First-principles data

## amorphous SiO2 with 4.1 OH per nm², band of the symmetric Si-Cl stretch of Cl bonded to Si (one mode per cell) at the reacting site before the step O-SiHCl2* + H2O → O-SiHCl(OH)* + HCl (earlier: SiHCl3 binds at O-H and loses Cl as HCl), 1.5 nm² cell
r2SCAN+rVV10 results
remark: such values missed their lab check in r2SCAN+rVV10; one small patch, and a learned potential made the glass; less sure, as it couples to atoms that were held
harmonic wavenumber: 503 1/cm
harmonic frequency with H replaced by D: 495 1/cm